Pb7S5Se2 (R-3m, No. 166), neutral Se vacancy defect (Vac_Se), 42-atom supercell, elemental reference states by r2SCAN meta-GGA -> E_f 2.49 eV
MnAl (Pm-3m), W substituting for Al, 6.25% W by r2SCAN meta-GGA -> lattice parameter a 3.039 Å, ⟨d⟩ from the doped site to its 8 NNs 2.644 Å, change in cell volume per atom 1.236 %
Au8Sb (110) surface (I4/mmm, No. 139), slab thickness = 12.6 Å by DFT (PBEsol) -> surface energy σ 1.19 J m-2
Ca2Rh3Zn (R-3m, No. 166), Li on the Zn site (Li_Zn), 1/4 substitution by PET-OMat-S (machine-learned potential) -> substitutional energy 0.73 eV
VW5N6 (P-6m2, No. 187) by DFT (PBEsol) -> mean density of states in a window of roughly ±0.4 eV centred on EF 0.482 states/eV per atom
Pb2SnSTe2 (P3m1, No. 156), Bi on the Pb site (Bi_Pb) (next to 6 Te), 1/8 substitution by r2SCAN meta-GGA -> lattice parameter a 4.468 Å, c lattice constant 10.82 Å, ⟨d⟩ from the doped site to its 6 NNs 3.200 Å, change in cell volume per atom 0.189 %
CaB2N4H16 (C2/m), neutral N interstitial, 69-atom cell by SCAN+rVV10 -> total spin moment ms of the cell 1 μB, largest local magnetic moment (spin contribution) 0.261 μB
Ta2Sn (101) surface (I4/mmm, No. 139), slab thickness = 9.8 Å by r²SCAN+SOC -> mean density of states in a window of roughly ±0.2 eV centred on EF 0.820 states/eV per atom